LaThN2 in R-3m by r²SCAN => smallest principal plasma frequency ħω_p 4.85 eV, Ep,mid/Ep,max of the three principal plasma energies 1, solar absorptivity of a planar surface 47 %, luminous transmittance in daylight (10 nm film) 91 %, localized surface plasmon resonance quality factor −ε1/ε2 at 633 nm 0.02, reflectance at 633 nm 18 %
In2As2Te5 in P-3m1, No. 164 by r²SCAN => smallest principal plasma frequency ħω_p 1.63 eV, Ep,mid/Ep,max of the three principal plasma energies 1, imaginary part of the interband dielectric function averaged over 800–2500 nm 39.1
Ca2InN in Cmcm, No. 63, wavelength: 633, thickness: 10 by GGA-PBEsol => smallest principal plasma frequency ħω_p 0.57 eV, Ep,mid/Ep,max of the three principal plasma energies 0.69, reflectance at 633 nm 47 %, localized surface plasmon resonance quality factor −ε1/ε2 at 633 nm 0.00, L* 72, a* (+ red, − green) 1
YZr4N6 in C2/m, No. 12 by r²SCAN => smallest principal plasma frequency ħω_p 3.12 eV, Ep,mid/Ep,max of the three principal plasma energies 0.88, solar absorptivity of a planar surface 65 %, luminous transmittance in daylight (10 nm film) 67 %, localized surface plasmon resonance quality factor −ε1/ε2 at 633 nm 0.00, reflectance at 633 nm 21 %
Mg6TlIn3 in P2_1/m, No. 11, wavelength: 1240, thickness: 10 by r²SCAN => smallest principal plasma frequency ħω_p 6.07 eV, Ep,mid/Ep,max of the three principal plasma energies 0.95, reflectance at 1240 nm 89 %, localized surface plasmon resonance quality factor −ε1/ε2 at 1240 nm 1.59, L* 94, a* (+ red, − green) 0.00
Cu3In in P63/mmc, wavelength: 633, thickness: 10 by GGA-PBEsol => smallest principal plasma frequency ħω_p 8.05 eV, Ep,mid/Ep,max of the three principal plasma energies 0.93, reflectance at 633 nm 82 %, localized surface plasmon resonance quality factor −ε1/ε2 at 633 nm 2.87, L* 76, a* (+ red, − green) 27
Sc5S6 in C2/m, No. 12 by r²SCAN => smallest principal plasma frequency ħω_p 3.76 eV, Ep,mid/Ep,max of the three principal plasma energies 0.84, solar absorptivity of a planar surface 52 %, luminous transmittance in daylight (10 nm film) 88 %, localized surface plasmon resonance quality factor −ε1/ε2 at 633 nm 0.02, reflectance at 633 nm 19 %
Y2Mn5Co12 in R3m, No. 160, wavelength: 633, thickness: 10 by r²SCAN => smallest principal plasma frequency ħω_p 3.02 eV, Ep,mid/Ep,max of the three principal plasma energies 1, reflectance at 633 nm 57 %, localized surface plasmon resonance quality factor −ε1/ε2 at 633 nm 0.03, L* 80, a* (+ red, − green) 1
CaSc3AsSe3 in Pm-3m, No. 221 by r²SCAN => smallest principal plasma frequency ħω_p 4.25 eV, Ep,mid/Ep,max of the three principal plasma energies 1, solar absorptivity of a planar surface 59 %, luminous transmittance in daylight (200 nm film) 6 %, localized surface plasmon resonance quality factor −ε1/ε2 at 555 nm 0.00, reflectance at 555 nm 19 %
ScHf2N3 in P-3m1, No. 164 by r2SCAN+rVV10 => smallest principal plasma frequency ħω_p 6.30 eV, Ep,mid/Ep,max of the three principal plasma energies 1, solar absorptivity of a planar surface 18 %, luminous transmittance in daylight (10 nm film) 78 %, localized surface plasmon resonance quality factor −ε1/ε2 at 633 nm 6.55, reflectance at 633 nm 92 %
K2SnBi in Pbcm, No. 57, wavelength: 633, thickness: 10 by r²SCAN => smallest principal plasma frequency ħω_p 0.59 eV, Ep,mid/Ep,max of the three principal plasma energies 0.17, photon-energy span of the optically clear window above the lowest-lying plasmon mode 0.00 eV, reflectance at 633 nm 41 %, localized surface plasmon resonance quality factor −ε1/ε2 at 633 nm 0.00, L* 71
CaLaGe3 in Fmmm, No. 69, wavelength: 555, thickness: 200 by GGA-PBEsol => smallest principal plasma frequency ħω_p 1.30 eV, Ep,mid/Ep,max of the three principal plasma energies 0.86, reflectance at 555 nm 47 %, localized surface plasmon resonance quality factor −ε1/ε2 at 555 nm 0.00, L* 74.2, a* (+ red, − green) 0.00
K2Sb3S6 in C2/m, No. 12, wavelength: 633, thickness: 10 by r2SCAN+rVV10 => smallest principal plasma frequency ħω_p 0.51 eV, Ep,mid/Ep,max of the three principal plasma energies 0.99, photon-energy span of the optically clear window above the lowest-lying plasmon mode 1.10 eV, reflectance at 633 nm 29 %, localized surface plasmon resonance quality factor −ε1/ε2 at 633 nm 0.00, L* 62
Sc5GeTe5 in C2/m, No. 12 by r²SCAN => smallest principal plasma frequency ħω_p 2.39 eV, Ep,mid/Ep,max of the three principal plasma energies 0.90, solar absorptivity of a planar surface 63 %, luminous transmittance in daylight (10 nm film) 35 %, localized surface plasmon resonance quality factor −ε1/ε2 at 633 nm 0.00, reflectance at 633 nm 38 %
CsNd3Se4 in P63/mmc by r2SCAN+rVV10 => smallest principal plasma frequency ħω_p 1.05 eV, Ep,mid/Ep,max of the three principal plasma energies 1, solar absorptivity of a planar surface 54 %, luminous transmittance in daylight (10 nm film) 91 %, localized surface plasmon resonance quality factor −ε1/ε2 at 633 nm 0.00, reflectance at 633 nm 23 %
La2Te in I4/mmm, No. 139, wavelength: 633, thickness: 10 by GGA-PBEsol => smallest principal plasma frequency ħω_p 2.24 eV, Ep,mid/Ep,max of the three principal plasma energies 1, reflectance at 633 nm 62 %, localized surface plasmon resonance quality factor −ε1/ε2 at 633 nm 0.64, L* 78, a* (+ red, − green) 0.00
Ca2Ho3Se6 in C2/m, No. 12 by r2SCAN+rVV10 => smallest principal plasma frequency ħω_p 2.66 eV, Ep,mid/Ep,max of the three principal plasma energies 0.99, solar absorptivity of a planar surface 73 %, luminous transmittance in daylight (10 nm film) 91 %, localized surface plasmon resonance quality factor −ε1/ε2 at 633 nm 0.00, reflectance at 633 nm 13 %
Cu5S4 in I-42m, No. 121 by r2SCAN+rVV10 => smallest principal plasma frequency ħω_p 3.85 eV, Ep,mid/Ep,max of the three principal plasma energies 1, solar absorptivity of a planar surface 40 %, luminous transmittance in daylight (10 nm film) 89 %, localized surface plasmon resonance quality factor −ε1/ε2 at 633 nm 1.83, reflectance at 633 nm 62 %
Mg5Pd2 in P63/mmc by r²SCAN => smallest principal plasma frequency ħω_p 4.40 eV, Ep,mid/Ep,max of the three principal plasma energies 0.74
La4GeSbTe2 in P2/m, No. 10 by r²SCAN => smallest principal plasma frequency ħω_p 2.94 eV, Ep,mid/Ep,max of the three principal plasma energies 0.99, solar absorptivity of a planar surface 66 %, luminous transmittance in daylight (10 nm film) 46 %, localized surface plasmon resonance quality factor −ε1/ε2 at 633 nm 0.00, reflectance at 633 nm 30 %
Pr3Nd2Te6 in C2/m by r²SCAN => smallest principal plasma frequency ħω_p 3.41 eV, Ep,mid/Ep,max of the three principal plasma energies 0.88, solar absorptivity of a planar surface 61 %, luminous transmittance in daylight (10 nm film) 70 %, localized surface plasmon resonance quality factor −ε1/ε2 at 633 nm 0.00, reflectance at 633 nm 16 %
Ba6Ti7Ta9O42 in P3, No. 143, wavelength: 633, thickness: 10 by r²SCAN => smallest principal plasma frequency ħω_p 0.88 eV, Ep,mid/Ep,max of the three principal plasma energies 0.69, photon-energy span of the optically clear window above the lowest-lying plasmon mode 3.27 eV, reflectance at 633 nm 15 %, localized surface plasmon resonance quality factor −ε1/ε2 at 633 nm 0.00, L* 46
Ta3VO8 in Cm, No. 8 by r²SCAN => smallest principal plasma frequency ħω_p 0.14 eV, Ep,mid/Ep,max of the three principal plasma energies 0.39, solar absorptivity of a planar surface 72 %, luminous transmittance in daylight (10 nm film) 71 %, localized surface plasmon resonance quality factor −ε1/ε2 at 633 nm 0.00, reflectance at 633 nm 27 %
Ni3C in R-3c, wavelength: 633, thickness: 10 by GGA-PBEsol => smallest principal plasma frequency ħω_p 3.43 eV, Ep,mid/Ep,max of the three principal plasma energies 0.82, reflectance at 633 nm 52 %, localized surface plasmon resonance quality factor −ε1/ε2 at 633 nm 0.11, L* 74, a* (+ red, − green) 1